Computed values

| crystal | system | theory | remark | result |
|---|---|---|---|---|
| Si(110) with a full layer of H, one on each top Si atom | etch step I(g) → I (on its neighbour Si), with the surface's Si-Si parted (the first reaction of I• near the Si-Si chain bond of (*Si)(*SiH)2SiI), in-plane supercell area: 1.25 nm2 | transition-state theory on r²SCAN+rVV10 | this method missed its lab check on barriers; a barrierless path may exist; another bond may react more easily; semilocal DFT tends to lower or remove radicals' barriers | log10 of the rate constant of crossing the barrier in s⁻¹ (from the adsorbed state, 25 °C) 8.7; log10 of the rate constant of crossing the barrier in s⁻¹ (from the adsorbed state, 250 °C) 10.5; log10 of the rate constant of crossing the barrier in s⁻¹ (from the adsorbed state, 600 °C) 11.5 |
| α-cristobalite SiO2(101) surface with a single-silanol density of 4.9 nm⁻² | reaction O-Si(nPr)(OMe)2* + H2O → O-Si(nPr)(OH)(OMe)* + MeOH (co-reactant's ligand exchange; following O-H* + Si(nPr)(OMe)3 → O-Si(nPr)(OMe)2* + MeOH; the grafted Si is bonded to one O of the surface), 1.63 nm² simulation cell | transition-state theory on RPBE//r²SCAN+rVV10 | r2SCAN+rVV10 missed its lab check on barriers; a higher saddle may lie on the way | log10 of the rate constant of crossing the barrier in s⁻¹ (from the adsorbed state, 300 °C) -1.3; log10 of the rate constant of crossing the barrier in s⁻¹ (from the adsorbed state, 400 °C) 0.6 |